formula; space group; method; result; expt.
Fe5Sb4; No. 44; DFT-r2SCAN; "density 8.13 g/cm³; energy above competing phases 113 meV/atom; cohesive energy 3.61 eV/atom; states at Fermi level 0.35 per eV per atom"; -
ordered Sc0.125Ga0.875N; No. 8; DFT-r2SCAN; "density 5.70 g/cm³; energy above competing phases 71 meV/atom; cohesive energy 4.66 eV/atom"; -
Ca2PdGa3; Cm; DFT-r2SCAN; "density 5.30 g/cm³; energy above competing phases -8 meV/atom; cohesive energy 3.50 eV/atom; states at Fermi level 0.32 per eV per atom"; -
LaIr2O6; No. 162; DFT-r2SCAN; "density 8.39 g/cm³; energy above competing phases 55 meV/atom; cohesive energy 5.55 eV/atom"; -
Ca8Zn3CoSi8O28; No. 81; r2SCAN+U; "density 3.40 g/cm³; energy above competing phases 9 meV/atom"; -
alpha-CsSO2F; -; DFT-r2SCAN; "density 3.40 g/cm³; energy above competing phases 53 meV/atom; cohesive energy 3.96 eV/atom"; -
Ge2Te3; No. 162; r2SCAN+rVV10; "density 5.95 g/cm³; energy above competing phases 19 meV/atom; cohesive energy 3.16 eV/atom; states at Fermi level 0.39 per eV per atom"; -
Gd3CuO6; No. 148; r2SCAN+U; "density 7.52 g/cm³; energy above competing phases 106 meV/atom"; -
osbornite (TiN); -; DFT-r2SCAN; "density 5.42 g/cm³; energy above competing phases -66 meV/atom; cohesive energy 6.67 eV/atom; states at Fermi level 0.41 per eV per atom"; density 5.4 g/cm³ (cubic (fcc)), cohesive energy 6.7 eV per atom (rock-salt)
ZrCuSn; No. 62; DFT-r2SCAN; "density 8.12 g/cm³; energy above competing phases -28 meV/atom; cohesive energy 4.71 eV/atom; states at Fermi level 0.38 per eV per atom"; -
ordered In0.25Al0.75N; No. 8; DFT-r2SCAN; "density 4.50 g/cm³; energy above competing phases 85 meV/atom; cohesive energy 5.20 eV/atom"; -
Ca5Ga2N4; No. 64; DFT-r2SCAN; "density 3.43 g/cm³; energy above competing phases -10 meV/atom; cohesive energy 4.14 eV/atom; states at Fermi level 0.22 per eV per atom"; Ca5Ga2N4 (phase not stated): density 3.42 g/cm³ (orthorhombic, X-ray density)
CaB2C6; No. 38; DFT-r2SCAN; "density 2.16 g/cm³; cohesive energy 6.89 eV/atom"; -
ScMg2Al; F-43m; DFT-r2SCAN; "density 2.47 g/cm³; energy above competing phases 96 meV/atom; cohesive energy 2.90 eV/atom; states at Fermi level 0.27 per eV per atom"; -
Hf3TaN; Pm-3m; DFT-r2SCAN; "density 13.86 g/cm³; energy above competing phases 82 meV/atom; cohesive energy 7.13 eV/atom; states at Fermi level 0.50 per eV per atom"; -
YV6Sn6; P6/mmm; DFT-PBEsol; "density 7.86 g/cm³; energy above competing phases -39 meV/atom; states at Fermi level 0.33 per eV per atom"; -
Rh5AuGa4; No. 123; DFT-r2SCAN; "density 11.76 g/cm³; energy above competing phases -9 meV/atom; cohesive energy 4.79 eV/atom; states at Fermi level 0.29 per eV per atom"; -
Ba2ScO4; No. 139; DFT-r2SCAN; "density 5.48 g/cm³; energy above competing phases 55 meV/atom; cohesive energy 5.77 eV/atom; states at Fermi level 0.61 per eV per atom"; -
Ba2PaBi3; No. 70; DFT-r2SCAN; "density 7.79 g/cm³; energy above competing phases -50 meV/atom; cohesive energy 3.77 eV/atom"; -
K6MgH8; No. 225; DFT-r2SCAN; "density 1.40 g/cm³; energy above competing phases 43 meV/atom; cohesive energy 1.98 eV/atom"; -
NaBaNb2O6; No. 123; DFT-r2SCAN; "density 5.61 g/cm³; energy above competing phases 0 meV/atom; cohesive energy 6.23 eV/atom; states at Fermi level 0.18 per eV per atom"; -
Li8TiO6; No. 185; DFT-r2SCAN; "density 2.34 g/cm³; energy above competing phases 9 meV/atom; cohesive energy 4.63 eV/atom"; -
Co(NO3)2·2H2O; No. 14; r2SCAN+U; "density 2.47 g/cm³; energy above competing phases -19 meV/atom"; -
BiTi8O7; No. 65; DFT-r2SCAN; "density 5.89 g/cm³; energy above competing phases 28 meV/atom; cohesive energy 6.18 eV/atom; states at Fermi level 0.43 per eV per atom"; -